According to HSE06, Ga$_{4}$AlBAs$_{6}$ in No. 156 (+1% biaxial strain in the (11-20) plane) has an average volume per atom of 22 Å³/atom.
At the Stillinger-Weber (force field) level, CdHgS2 in Pmc21 shows an average volume per atom of 25 Å³/atom.
At the PBEsol level, Y3Co7Au2 in R-3m shows an average volume per atom of 15 Å³/atom.
According to r2SCAN, Pt$_{5}$NiGeSi$_{2}$ in No. 119 has an average volume per atom of 15 Å³/atom.